{"formula": "CoSi", "sg": "P213, #198", "case": "B20 structure, (001)[010] shear, other stresses relaxed", "xc": "DFT (r2SCAN)", "volume strain ε_V under 1.4% applied shear strain [%]": 0.0, "volume strain ε_V under 3.5% applied shear strain [%]": 0.1, "volume strain ε_V under 7% applied shear strain [%]": 0.2, "volume strain ε_V under 10.5% applied shear strain [%]": 0.5, "volume strain ε_V under 14% applied shear strain [%]": 0.9, "volume strain ε_V under 15.8% applied shear strain [%]": 1.1}
{"formula": "RuO2", "sg": "P42/mnm, #136", "case": "rutile-type, [001] shear of (110) planes, otherwise stress-free", "xc": "DFT (r2SCAN)", "remark": "run without spin, though a magnetic state lies lower at the highest stress", "volume strain ε_V under 1.4% applied shear strain [%]": 0.0, "volume strain ε_V under 3.5% applied shear strain [%]": 0.0, "volume strain ε_V under 7% applied shear strain [%]": 0.0, "volume strain ε_V under 10.5% applied shear strain [%]": 0.0, "volume strain ε_V under 14% applied shear strain [%]": 0.1, "volume strain ε_V under 17.5% applied shear strain [%]": 0.1}